Computed values

Crystal; Symmetry; Case; Functional; Remark; Result
(2×1)-reconstructed Si(100) carrying one Cl on every dimer atom; -; "etch step (*O)2(*SiCl)SiCl + HCl(g) → (*O)2SiCl2 + *SiHCl (HCl breaking the Si-Si dimer bond; O inserted in two of its back bonds), A = 1.18 nm² per surface cell"; RPBE//r2SCAN+rVV10; not checked against measurements; "adsorption energy of the reactant in the initial state, negative when bound 0.04 eV; reaction energy ΔE_r from the isolated reactants to the product 0.31 eV"
β-dimolybdenum nitride; -; -; optB88-vdW//rev-vdW-DF2; "not checked against measurements; has imaginary modes"; enthalpy of formation at 298 K from solid Mo and N2 gas at 1 bar (harmonic approximation) -0.377 eV atom⁻¹
gas-phase dissociation SnH3Me → SnH2Me + H; -; -; ωB97M-V//ωB97X-D3(BJ); not checked against measurements; bond dissociation energy (BDE) at 0 K 3.23 eV
(2×2)-O/Ru(0001) (0.25 ML, hcp hollow); -; "surface Ru atom (bonded to 9 Ru, and to Cl of the adsorbate; 1.2 Å below the adsorbate-free surface's top heavy atom) beside intact adsorbed SiH2Cl2, adsorbed at a surface density of 0.99 × 10¹⁴ per cm²"; r2SCAN+rVV10; at best metastable, as a reacted form is lower; "length of the shortest ruthenium–ruthenium bond 2.58 angstrom; upper end of the Ru–Ru bond-length range 2.72 angstrom; Ru–Cl(ads) bond length 2.56 angstrom"
glassy In2O3; -; "In atom (bonded to 5 O; to 6 O without the defect; 2.07 Å from the defect) at an O vacancy (charge 0; the missing O was bonded to 4 In; nearest metals In at 1.6 Å, In at 2.1 Å, In at 2.1 Å and In at 2.7 Å)"; HSE06 on r2SCAN geometries; "such values missed their lab check, which had only other elements; a learned potential made the glass; it may ionize in a larger cell"; ¹¹⁵In nuclear quadrupole coupling constant (C_Q) -148 MHz
ordered Ga0.125Al0.875N; Cm; substitutional B impurity at the Ga site, atomically ordered alloy, each species in equilibrium with its pure elemental phase; r2SCAN with HSE06 band edges; not checked against measurements; "defect formation energy at mid-gap 0.59 eV; q minimizing the formation energy E_f(q) at E_F = E_g/2 above the VBM 0.00 e"
amorphous Ta2O5 with 4.7 OH per 100 Å² of surface; -; "reaction Ru(tmm)(CO)3 → Ru(tmm)(CO)2* + CO (Ru(tmm)(CO)3 = tricarbonyl(trimethylenemethane)ruthenium) at a full inhibitor layer of (dimethylamino)trimethylsilane (bound by SiMe3(NMe2) + H* → SiC3H9* + C2H7N; 3.9 per nm²), 1.27 nm² slab cell, gas phase at 10 Pa"; transition-state theory on rev-vdW-DF2//r2SCAN+rVV10; "not checked against measurements; from a constrained structure, not a true saddle; one patch of a glass that a learned potential made; the final products' energy is unknown; the slab has a lower form; with estimated vibrations"; "log10 of the site-normalized net reaction rate in s⁻¹ at 150 °C, with competing channels neglected -70.2; log10 of the site-normalized net reaction rate in s⁻¹ at 250 °C, with competing channels neglected -57.0; log10 of the site-normalized net reaction rate in s⁻¹ at 350 °C, with competing channels neglected -47.9"
amorphous In-Ga-Zn-O (In:Ga:Zn = 2:3:1); -; O atom (bonded to 1 Ga and 3 Zn at 1.83 to 2.19 Å), defect-free, melt-quenched sample 2; r2SCAN with semicore states; "such values missed their lab check; a learned potential made the glass; the sign means little, as η is near 1"; nuclear quadrupole coupling constant C_Q of ¹⁷O -2.53 MHz
gaseous InHBr; -; name: bromohydridoindium; ωB97X-D3(BJ); -; "In–H distance 1.758 angstrom; In–Br distance 2.482 angstrom; angle Br-In-H 116 degrees"
rutile TiO2 with 2 Al for Ti and 1 O vacancy in 8 formula units; -; lowest arrangement found, (110) film strained 50% of the way to the lattice of SnO2, space group P1, the ideal rutile cell's axes a ≤ b; PBEsol on r2SCAN+rVV10 geometries; this method missed its lab check; "clamped-ion permittivity ε_∞,a 5.69; high-frequency relative permittivity ε_∞ in the b direction 5.73; high-frequency relative permittivity parallel to the c axis 6.18"
amorphous InGaZnO4 of low density (5.24 g/cm³); -; "Ga atom (bonded to 4 O; 3.79 Å from the defect) at an O vacancy holding two H (charge +2; as one H on metal and a hydroxyl; the missing O was bonded to 2 Ga and 1 Zn; nearest metals Ga at 1.9 Å, Ga at 1.9 Å, Zn at 2.6 Å, In at 3.6 Å and Ga at 3.8 Å)"; LAK on r2SCAN geometries; "such values missed their lab check; a learned potential made the glass"; ⁷¹Ga NMR quadrupolar coupling parameter C_Q -17.0 MHz
(0001) face of beta-Si3N4 bearing 6.0 NH2 and 6.0 NH species per square nanometre; -; "Si atom (in C8H11O2Si; bonded to 2 O and C, and to N of the surface) of the adsorbed product of the step N-H* + SiPh(OMe)3 → N-SiPh(OMe)2* + MeOH, adsorbed at a surface density of 0.67 × 10¹⁴ per cm²"; PBEsol ΔSCF on r2SCAN+rVV10 geometries; "its lab check passed, but had no case like this; the product may have lower forms"; "silicon 2p3/2 ionisation energy referred to the adsorbate-free surface's vacuum level after calibration against a single measured line 105.55 eV; ΔBE(Si 2p3/2) vs. the substrate peak 1.00 eV"
surface reaction CH2NH2_ads → CH2NH_ads + H_ads on NiAl(110), Al/Ni termination; -; -; harmonic transition-state theory on rev-vdW-DF2; this method missed its lab check on barriers; "log₁₀ of the forward rate constant k_f (s⁻¹) at 200 °C 4.3; log₁₀ of the forward rate constant k_f (s⁻¹) at 300 °C 5.9; log₁₀ of the forward rate constant k_f (s⁻¹) at 400 °C 7.0; log10 of the reverse rate constant in s⁻¹ at 300 °C, per site at unit coverages 5.3"
amorphous In-Ga-Zn-O (In:Ga:Zn = 5:1:6); -; "Zn atom (bonded to 5 O; 3.20 Å from the defect) at interstitial H (charge -1; as H on metal; nearest metals In at 1.8 Å, Zn at 2.2 Å, Zn at 2.5 Å, Zn at 3.2 Å and In at 3.3 Å)"; LAK on r2SCAN geometries; "such values missed their lab check; a learned potential made the glass; usually not the lowest form at this charge"; ⁶⁷Zn quadrupolar coupling constant C_Q -22.4 MHz
reaction IrF2* + H* → IrF* + HF* on the Ir(111) surface; -; -; rev-vdW-DF2; this method puts whole depositions too far uphill; reaction energy E_rxn, non-interacting separate adsorbates -0.24 eV
α-cristobalite SiO2(101) surface with 4.9 single silanol groups per nm²; -; adsorbed product of the step O-H* + AlMe2(OiPr) → O-AlMe(OiPr)* + CH4, adsorbed at a surface density of 0.61 × 10¹⁴ per cm²; r2SCAN on r2SCAN+rVV10 geometries; the product may have lower forms; vacuum level with the adsorbate relative to that of the adsorbate-free surface -0.14 eV
layered hexagonal (held flat) AlN with Ca on 16.7% of the cation sites and Si on 16.7% of the cation sites; -; stress-free, one quasi-random Al32Ca8Si8N48 cell; r2SCAN+rVV10; not checked against measurements; "cell parameter a 3.367 angstrom; c-axis length 4.288 angstrom"
EtOH adsorbed on bare InP(110); -; intact molecule, surface coverage 0.68 nm^-2; ωB97M-V//r2SCAN+rVV10; the same calculation in r2SCAN+rVV10 missed its lab check; electronic adsorption energy ΔE_ads, exothermic negative -1.09 eV
reaction of TaBr5 with HI to form TaBr4I and HBr in the gas phase; -; -; ωB97M-V//ωB97X-D3(BJ); -; "Eckart-barrier tunneling enhancement factor at the highest saddle point at 100 °C 1.2; Eckart-barrier tunneling enhancement factor at the highest saddle point at 200 °C 1.1; Eckart-barrier tunneling enhancement factor at the highest saddle point at 300 °C 1.1; Eckart-barrier tunneling enhancement factor at the highest saddle point at 400 °C 1.1"
gas-phase reaction RuBr3 + NH3 → RuBr2(NH2) + HBr; -; -; CCSD(T)//PBE0-D3(BJ); "not checked against measurements; a ground state's spin is unsure; the program warned about an electronic state"; ΔrH(298 K) 36.3 kJ mol⁻¹
hydroxylated anatase TiO2(001) slab with 4.7 terminally bound OH per nm² of surface; -; "Ti atom (in C4H12N2Ti; bonded to 2 N, and to 3 O of the surface) of the adsorbed product of the step O-H* + O-Ti(NMe2)3* → (O)2Ti(NMe2)2* + HNMe2 (earlier: Ti(NMe2)4 binds at O-H and loses NMe2 as HNMe2), adsorbed at a surface density of 0.78 × 10¹⁴ per cm²"; HSE06 ΔSCF on r2SCAN+rVV10 geometries; "not checked against measurements; the real surface's full reconstruction is left out; the product may have lower forms; less sure for a transition metal in a compound"; core-level Ti 2p3/2 binding-energy shift (relative to Ti bonded to 4 N in gaseous Ti(NMe2)4) 1.86 eV
wolfram; Im-3m; substitutional Pb; LAK + defect scattering theory; spin-orbit coupling would change it; specific residual resistivity (dilute limit) 14.0 μΩ cm per at.%
one antimony atom on an unsupported 1H-phase MoS2 monolayer with one sulfur vacancy on the upper side; -; -; r2SCAN+rVV10; not checked against measurements; "E_a for penetration of the sheet from above, from the landing site 7.78 eV; bottom-to-top penetration barrier (E_b) from the as-landed adsorbed state 5.08 eV"
amorphous Al2O3 with 7.2 OH per 100 Å² of surface; -; reaction O-H* + SiH3Cl → O-SiH2Cl* + H2, slab cell with a surface area of 1.11 nm²; HSE06-D3(BJ)//r2SCAN+rVV10; "r2SCAN+rVV10 missed its lab check on barriers; a higher saddle may lie on the way; one patch of a glass that a learned potential made; other bonds change too; the slab has a lower form"; TS energy relative to separated reactants 0.07 eV
the Σ33 (554)[1-10] symmetric tilt grain boundary in bcc Mo; -; -; r2SCAN; this method missed its lab check; "grain boundary energy (γ_gb) 2.142 J/m²; excess volume per unit area 0.27 angstrom"
atomic N adsorbed on bare Si0.5Ge0.5(100), with buckled dimers (p(2×2)); -; adsorbate surface density 0.82 × 10¹⁸ m⁻²; RPBE-D3//r2SCAN+rVV10; "the same calculation in r2SCAN+rVV10 missed its lab check; the gap nearly closes, so it's sensitive to the cell and method; one random arrangement of the alloy; a bond of the surface opens"; "electronic adsorption energy ΔE_ads, exothermic negative -4.82 eV; adsorption energy with respect to 1/2 N2(g) 0.24 eV"
freestanding (211)-oriented antipolar Pbca HfO2 thin film with a thickness of 5 cation layers; -; planes indexed in a 10.0 × 5.2 × 5.0 Å lattice, strained by -1.5% along both in-plane axes, bare surfaces; r2SCAN+rVV10; "the same calculation in HSE06 missed its lab check; the k-mesh can miss a band edge"; average bulk-referenced IP of the two surfaces 7.75 eV
bare Pt(111); -; HfCl4 adsorbed, 1.07 nm² cell, gas at 10 Pa; transition-state theory on rev-vdW-DF2//r2SCAN+rVV10; "this method missed its lab check on desorption; its electronic state is in doubt"; log10 of the equilibrium site occupancy (fraction of sites) by the intact molecule at 250 °C, neglecting reactions -0.2
gas-phase dissociative electron attachment e⁻ + ZrCl3(Me-amd) → ZrCl2(Me-amd) + Cl⁻; -; Me-amd: N,N'-dimethylacetamidinato; ωB97M-V//ωB97X-D3(BJ); not checked against measurements; 0 K thermochemical limit for the reaction 1.15 eV
TaN(001)/a-Al2O3/TaN(001) MIM structure with 4.8 added oxygen atoms per nm²; -; model's 12 O atoms bonded to two Al and one Ta in the amorphous Al2O3 in a stack; PBEsol on r2SCAN geometries; "atoms' shifts narrowly missed their lab check; one small model of the interface; the stack has a lower, rebuilt form; the shift's zero is unsure by a few tenths of an eV"; "avg. initial-state O 1s BE shift vs. the mean BE in a-Al2O3, 3–5.5 Å from the metal 0.10 eV; minimum initial-state ΔE_B(O 1s) relative to the mean E_B at 3–5.5 Å from the metal in amorphous Al2O3 -0.23 eV; max. initial-state O 1s BE shift vs. the mean BE in a-Al2O3, 3–5.5 Å from the metal 0.41 eV"
surface decomposition of CH2NH* to CHNH* + H* on the Al termination of RuAl(100); -; -; harmonic transition-state theory on rev-vdW-DF2; this method missed its lab check on barriers; "log₁₀ of the forward rate constant k_f (s⁻¹) at 200 °C 7.8; log₁₀ of the forward rate constant k_f (s⁻¹) at 300 °C 8.7; log₁₀ of the forward rate constant k_f (s⁻¹) at 400 °C 9.4; log10 of the reverse rate constant in s⁻¹ at 300 °C, per site at unit coverages 9.9; base-10 logarithm of the reactive sticking coefficient at 300 °C 0.0"
Rb–Rb pair (neutral atoms, isolated); -; lowest state found, head-on (180° c.m. scattering), c.m. energies; scalar-relativistic CCSD(T); not checked against measurements; "r_min at 1000 eV 0.630 angstrom; r_min at 3000 eV 0.4473 angstrom"